First-principles data

## CaHgTi2O6 (space group #137)
the Wannier-Mott model (on r2SCAN's masses and permittivity) results
remark: by the Wannier-Mott model
theoretical exciton binding energy included in the optical gap: 0.13 eV

## MgZn7Te8 (space group F-43m)
the Wannier-Mott model (on r2SCAN's masses and permittivity) results
remark: by the Wannier-Mott model
theoretical exciton binding energy included in the optical gap: 0.02 eV

## rock-salt SrTe (space group Fm-3m)
G0W0 with the Bethe-Salpeter equation (from r2SCAN) results
theoretical exciton binding energy included in the optical gap: 0.22 eV

## ZnAlAsTe (space group Pmn21)
the Wannier-Mott model (on r2SCAN's masses and permittivity) results
remark: by the Wannier-Mott model
theoretical exciton binding energy included in the optical gap: 0.03 eV